Calculated properties

DFT-r2SCAN gives Al substituting for Hf neighboring W substituting for Hf in baddeleyite-type HfO2 (in the q = +1 charge state) (remark: such values missed their lab check) an initial-state O 1s core-level binding energy shift relative to the pristine crystal for an atom 1.0 Å from the defect center of 0.84 eV, an initial-state O 1s core-level binding energy shift relative to the pristine crystal for an atom 1.7 Å from the defect center of 0.67 eV, an initial-state O 1s core-level binding energy shift relative to the pristine crystal for an atom 2.3 Å from the defect center of -0.06 eV, an initial-state O 1s core-level binding energy shift relative to the pristine crystal for an atom 2.5 Å from the defect center of 1.46 eV, an initial-state O 1s core-level binding energy shift relative to the pristine crystal for an atom 2.6 Å from the defect center of -0.13 eV and an initial-state O 1s core-level binding-energy shift relative to the perfect crystal (single atom 2.9 Å from the defect center, lower value of the 2 inequivalent sites at that distance) of -0.13 eV.